DFT results

Crystal & Symmetry & System & Method & Remark & Result \\
\hline
SiBrI(ads) → SiBr(ads) + I(ads) on HfSi(210) (Si termination, b < c < a setting) & - & - & rev-vdW-DF2 & not checked against measurements & energy change of the surface reaction, each species adsorbed on its own -0.11 eV \\
beta-Ga2O3 & C2/m & Mn on Ga's site, in its lowest form at each charge & HSE06 hybrid DFT & the supercell may bias an open shell's anisotropy; not checked against measurements & hydrostatic strain-induced shift in formation energy for charge state q = +1 at ΔV/V = -1.5%, with E$_{F}$ at the valence band maximum -52 meV; hydrostatic strain-induced shift in formation energy for charge state q = +1 at ΔV/V = +1.5%, with E$_{F}$ at the valence band maximum 49 meV; formation energy at -2% (001) biaxial strain relative to the unstrained crystal, charge state +1, Fermi level at the valence band maximum -122 meV; formation energy at +2% (001) biaxial strain relative to the unstrained crystal, charge state +1, Fermi level at the valence band maximum 205 meV; formation energy relative to the unstrained crystal at -1% strain under [100] uniaxial stress, charge +1, Fermi energy at the valence band edge -21 meV; formation energy relative to the unstrained crystal at +1% strain under [100] uniaxial stress, charge +1, Fermi energy at the valence band edge 22 meV \\
α-cristobalite SiO2(101) with 4.9 single silanols per nm² & - & surface O atom (bonded to Si, and to Hf of the adsorbate; 0.3 Å below the adsorbate-free surface's top heavy atom) beside the adsorbed product of the step O-HfCl3* + MeOH → O-HfCl2(OMe)* + HCl (earlier: HfCl4 binds at O-H and loses Cl as HCl), coverage 0.61 per nm² & r2SCAN+rVV10 & the product may have lower forms & O–Si bond length 1.61 angstrom; O–Hf(ads) bond length 1.93 angstrom \\
reaction [Ni(OH)(H$_{2}$O)$_{5}$]²⁺ ⇌ [Ni(OH)$_{2}$(H$_{2}$O)$_{4}$]⁺ + H⁺ in aqueous solution & - & - & PBE0-D3(BJ)/SMD//B3LYP-D4 with no outer waters and a literature proton hydration energy & the same calculation in ωB97M-V/SMD missed its lab check; the method's mean absolute error on like measurements is 4.1 log units; a ligand is largely a radical, so the oxidation state is only formal & dissociation constant (pKa, 25 °C) 3.4 \\
(001) TiO$_{2}$/GeO$_{2}$ SL (anatase) & - & 3/1 cation monolayers per period, unstressed, P$\bar{4}$m2 phase, axes as in the undistorted anatase cell, a ≤ b & DFT (PBEsol) & the same calculation in r2SCAN+rVV10 missed its lab check & soft-mode frequency along the a axis 260 cm-1; soft-mode frequency ω$_{s}$ in the b direction 260 cm-1; ω$_{soft}$ (E ∥ c) 380 cm-1; Δε$_{soft}$/ε$_{ion}$ along a 0.46; soft-mode fraction of the ionic dielectric tensor component ε$_{ion}$,bb 0.46; fraction of the c-axis ionic permittivity due to the soft mode 0.13 \\
Ru(CH$_{2}$CHCH$_{2}$)$_{2}$* fragmentation step giving Ru(CH$_{2}$CHCH$_{2}$)* + CH$_{2}$CHCH$_{2}$* on an Ru(0001) slab & - & - & RPBE//rev-vdW-DF2 & the barrier may be far too high, as the path may not begin at the reactant's lowest pose & E$_{a}$ from the adsorbed reactant 0.33 eV \\
gas-phase dissociative electron attachment e⁻ + Se(iPr)Cl → SeCl + iPr⁻ & - & - & r2SCAN-D4//ωB97X-D3(BJ) & not checked against measurements & thermochemical threshold at 0 K 2.74 eV \\
Sb-substituted 4H-SiC (P63mc, 2.78% of Si atoms replaced, dopant density 1.3×10²¹ cm⁻³) & - & neutral dopant in a periodic supercell, quasi-cubic site with 4 C neighbors, undoped r2SCAN lattice parameters, 3m site symmetry, without SOC & HSE06 on r2SCAN geometries & this method missed its lab check; another form is close in energy, and other methods may prefer it & electron optical mass (pristine host, rigid-band model, same carrier concentration) 0.433 m₀; unscreened plasma energy of the undoped host in the rigid-band approximation at the same electron concentration 2.07 eV \\
monoclinic HfO2(001) on amorphous SiO2 & - & O atom (bonded to 1 Si at 1.57 Å and 1 Hf at 1.95 Å with an angle of 165°; 2.6 Å from the defect's centre; 0.7 Å into the amorphous SiO2 from the interface) at an O vacancy (charge -2; 1.8 Å into the monoclinic HfO2 from the interface) in a stack & r2SCAN ΔSCF on HSE06 geometries & atoms' shifts narrowly missed their lab check; one small model of the interface; includes this model's interface dipole & E$_{B}$(O 1s) − mean E$_{B}$(O 1s, interior of defect-free monoclinic HfO$_{2}$) -0.65 eV \\
Mo & Im-3m & free-standing 0.67 nm thick (110) film, 3 atomic layers, with 7.1 H atoms/nm² adsorbed in an ordered layer on the top face, 300 K, current along [1-1-1] & PBEsol on rescaled r2SCAN geometries & not checked against measurements & width-normalised ballistic conductance for a chemical potential shift of -0.2 eV 11.7 G₀/nm; width-normalised ballistic conductance for a chemical potential shift of -0.1 eV 10.9 G₀/nm; width-normalised ballistic conductance for a chemical potential shift of +0.1 eV 12.6 G₀/nm; width-normalised ballistic conductance for a chemical potential shift of +0.2 eV 13.0 G₀/nm \\
tetragonal (P42/nmc) HfO2 with Er on 18.8% of the cation sites and compensating vacancies on 4.69% of the O sites & - & stress-free, one quasi-random Hf26Er6O61 cell & r2SCAN+rVV10 & this method missed its lab check; the polar phase is strongly distorted; the tetragonal cell is distorted, and is tetragonal only on average; nearer to cubic than to tetragonal & total energy difference with respect to the polar Pca2_1 polymorph -49.9 meV per formula unit \\
cubic diamond (carbon) & - & substitutional Sb, lowest-energy configuration for each charge state & HSE06 hybrid DFT & - & hydrostatic strain-induced shift in formation energy for charge state q = +1 at ΔV/V = -1.5%, with E$_{F}$ at the valence band maximum 742 meV; hydrostatic strain-induced shift in formation energy for charge state q = +1 at ΔV/V = +1.5%, with E$_{F}$ at the valence band maximum -723 meV; formation energy shift for q = +1 at E$_{F}$ = E$_{V}$ under -2% in-plane biaxial strain on (001), energetically preferred orientation 1900 meV; formation energy shift for q = +1 at E$_{F}$ = E$_{V}$ under +2% in-plane biaxial strain on (001), energetically preferred orientation -1429 meV; formation enthalpy change of the defect in charge state +1 with uniaxial loading along [110] to -1% strain, preferred orientation, Fermi energy at the valence-band edge 480 meV; formation enthalpy change of the defect in charge state +1 with uniaxial loading along [110] to +1% strain, preferred orientation, Fermi energy at the valence-band edge -360 meV \\